Simulation summary

DD-PBE0 + transition-state theory with r2SCAN prefactors gives an O vacancy in amorphous InGaZnO4 of low density (4.75 g/cm³) (168-atom sample no. 1) (remark: a learned potential made the glass; not checked against measurements) a log10 defect diffusivity (cm²/s), 100 °C, E$_{F}$ at conduction band minimum, trapping at q = 0 of -47.9, a log10 defect diffusivity (cm²/s), 200 °C, E$_{F}$ at conduction band minimum, trapping at q = 0 of -38.0, a log10 defect diffusivity (cm²/s), 300 °C, E$_{F}$ at conduction band minimum, trapping at q = 0 of -31.6 and a log10 defect diffusivity (cm²/s), 400 °C, E$_{F}$ at conduction band minimum, trapping at q = 0 of -27.1.